Computed values

* Y7MoSi8O28 (P1): r2SCAN calculated band gap 2.84 eV
* Zr4Au2C3 (P4/mmm): r2SCAN (remark: the magnetic order is undecided) magnetic moment 0.07 μB per atom
* BaHfW2O6 (Amm2): r2SCAN formation energy -2.65 eV per atom
* TaSe2 (R-3m): r²SCAN+D4 density 8.31 g/cm³, energy above competing phases 22 meV/atom, states at Fermi level 0.37 per eV per atom; vs measured: TaSe2 (α): density = 8.6 g/cm³
* Mg29Ga2Te32 (P-42m): r²SCAN+rVV10 bulk modulus 36 GPa
* GaS (P42/m): r²SCAN+rVV10, without spin-orbit coupling, averaged at 300 K, over all directions mean hole mass 13.61 mₑ
* LiTaMo3S8 (P6_3/mmc): r2SCAN shear modulus 35 GPa, Young's modulus 85 GPa
* Rh2Pd6ZnIn7(331) (Fd-3m): r²SCAN+rVV10 surface energy 1.40 J/m²
* K40Cu7AsO16Se8 (Fmm2): HSEsol volume 26.4 Å³ per atom
* CsAsSe2 (C2/c): r2SCAN electronic permittivity by r2SCAN 4.40
* NiSc8In22TcS48 (R3): r2SCAN volume 21.7 Å³ per atom
* LiMg4Pd2Pt4Tl (P4/nmm): r2SCAN magnetic moment 0.00 μB per atom
* Co2ScAl3O8 (P2_1), neutral O monovacancy (V_O), O-rich growth conditions: r²SCAN+U formation energy 5.98 eV
* ThNi2Ir3 (P6/mmm): r2SCAN mean energy of a set of vacancies 2.19 eV
* NbW8 (I4/mmm): r2SCAN volume 16.1 Å³ per atom
* W2CoGe (P4/nmm): r2SCAN volume 14.6 Å³ per atom
* TiVB3(010) (Cmcm): PBEsol work function 3.93 eV
* SmThGe2 (Cmcm): PBEsol bulk modulus 86 GPa
* Hg3Ge23 (Pm-3n): r²SCAN+rVV10 calculated band gap 1.10 eV
* Zn6Al10B (R3m): r2SCAN volume 15.1 Å³ per atom
* Mg3Pt5Be (P-62m), (10-10) surface: r2SCAN work function 4.43 eV
* RbKSn2O3 (R-3m): r²SCAN+rVV10 volume 21.7 Å³ per atom
* MgCoFeO4 (Imma): HSE06 calculated band gap 3.27 eV
* CuBe2GaSe4(102) (I-4): r2SCAN surface energy 0.49 J/m²